Simulation summary

Compound	Symmetry	Theory	Remark	Bulk modulus B [GPa]
Ta₅Nb₂	I4/mmm	SevenNet-l3i5 (machine-learned potential)	-	192
K₃NaAu₂Bi₂	Pm	DFT (PBEsol)	-	19
Mn₄ZnGaC₂	P6̄m2	DFT (PBEsol)	-	181
NbMoSn₄	I4/mcm	DFT (PBEsol)	-	118
Mg2AgInSe4	I-42m	DFT (PBEsol)	-	50
Nb₆Mo₆Pb₂SiGe	R3	MACE-MPA-0 (machine-learned potential)	-	197
ZrSn₃S₇Se	Pm	rVV10	-	35
MgBePb2P4	I-4	DFT (r2SCAN)	-	62
BaSr₃O₃	R3m	N12	-	41
Mg₂CdZnO₄	I4̄2m	DFT (PBEsol)	-	121
CoIr3Pt4Si4	I-42m	SevenNet-l3i5 (machine-learned potential)	-	220
Y₃ScAl₄	Im3̄m	DFT (r2SCAN)	-	69
Ir8Pd	I4/mmm	DFT (PBEsol)	-	364
Sc4InBiN2	P-6m2	PET-MAD-S 1.6 (machine-learned potential)	-	98
HgAl₂Te₂Se₂	P1	DFT (r2SCAN)	-	34
In₂Pd₄SnSbBi₂	Cm	PET-OMat-S (machine-learned potential)	-	79
In₄NP₂As	Cm	PET-MAD-S 1.6 (machine-learned potential)	-	73
TiAuAl	F4̄3m	PET-OMAD-S (machine-learned potential)	-	134
WMn₂Si	Cmmm	HSEsol	-	316
Ca₃WN₃	P6₃/m	DFT (PBEsol)	-	71
In₁₀Sn₄Bi	I4/m	DFT (PBEsol)	-	31
Ti₄Rh₂Pt₂CuAg₃Al₄	I4̄2m	PET-OMat-S (machine-learned potential)	-	150
Ti₃Cu₂AgS₈	R3̄m	DFT (r2SCAN)	-	89
MnNi₃Se₆	R3̄	MACE-MPA-0 (machine-learned potential)	-	54
Rh₂CoCu₂Al₅	Amm2	DFT (PBEsol)	-	172
hafnium disilicide	P2₁/m	PET-OMAD-S (machine-learned potential)	-	133
InGa7P6As2	Cm	GFN1-xTB (tight binding)	-	68
Ba2Sc2Sb2P	I4/mmm	DFT (PBEsol)	-	46
Ba4SbI5	C2/m	PET-MAD-S 1.6 (machine-learned potential)	doubtful	17
Ti4N3	I4/mmm	GFN1-xTB (tight binding)	-	213
SrCa₄Ag₂	P2₁/m	PET-OMat-S (machine-learned potential)	-	23
Zr₄NbZn₃	P4/mmm	DFT (PBEsol)	-	117